Computed values

- CsNaCo4As4 (P4/mmm): DFT (PBEsol) mean atomic volume 18.5 A^3/atom
- AgRuF8 (C2): DFT (PBE) mean atomic volume 16.9 A^3/atom
- Cs4MgBi2 (R-3m): r²SCAN+rVV10 mean atomic volume 57.6 A^3/atom
- HfOBr2 (P63/mmc): r²SCAN+rVV10 mean atomic volume 20.5 A^3/atom